Simulation summary

| crystal | space group | method | remark | result |
|---|---|---|---|---|
| ordered In<sub>0.625</sub>Ga<sub>0.375</sub>P | C2/m, #12 | LDA | doubtful: it includes the strain energy of another functional's geometry | energy of formation -0.03 eV/atom |
| Ga<sub>4</sub>Ti<sub>2</sub>Hf | Immm, #71 | GGA-PBEsol | - | energy of formation -0.46 eV/atom |
| V<sub>2</sub>KS<sub>2</sub>O | P4/mmm, #123 | MACE-MPA-0 (machine-learned potential) | - | shear modulus (Hill average) 14.51 GPa; Young's modulus (Hill average) 39.44 GPa; highest zone-centre vibration of the computed cell 456.5 cm⁻¹; Poisson's ratio (Hill average) 0.359 |
| Zn<sub>2</sub>CsI<sub>5</sub> | C2, #5 | r²SCAN | - | mean distance from the Zn site to its 4 nearest neighbours 2.622 Å |
| Ti3SiB | Cmcm | optPBE-vdW | - | volume 14.4 Å³/atom |
| Pu<sub>2</sub>O<sub>2</sub>S | P-3m1, #164 | GGA-PBEsol | - | largest spin moment on one atom 4.201 μB |
| Ru<sub>6</sub>Sc<sub>2</sub>C | Fm-3m, #225 | GGA-PBEsol | - | lowest optical phonon at the zone centre (negative if imaginary) 33.86 cm⁻¹; reflectance at 589 nm 59.57 %; refractive index at 589 nm 2.816; extinction coefficient at 589 nm 3.646; refractive index at 193 nm 1.549; extinction coefficient at 193 nm 2.051 |
| ordered Mg<sub>0.75</sub>Hg<sub>0.25</sub>Se<sub>0.5</sub>Te<sub>0.5</sub> | Amm2, #38 | GGA-PBEsol | - | onset of strong absorption (10 per μm) 2.113 eV; reflectance at 589 nm 26.93 %; refractive index at 589 nm 3.082; extinction coefficient at 589 nm 0.457; refractive index at 193 nm 1.864; extinction coefficient at 193 nm 2.281 |
| NaRb<sub>2</sub>NF<sub>6</sub> | Fm-3m, #225 | evGW0@r2SCAN | - | calculated smallest direct gap 6.177 eV |
| MnFePtNi | P4mm | rSCAN | not the ground state | net moment 2.05 μB/atom |
| ZnPd | Pmmn, #59 | GGA-PBEsol | - | density of states within about 0.2 eV of the Fermi level 0.323 states/eV per atom; mean Fermi velocity 8.403 10⁵ m/s; shear modulus (Hill average) 33.54 GPa; Young's modulus (Hill average) 93.63 GPa; Poisson's ratio (Hill average) 0.396; longitudinal speed of sound in a polycrystal 4.376 km/s |
| TiSe<sub>2</sub> | Pbcn, #60 | r²SCAN | - | median energy of the optical transitions 1.527 eV |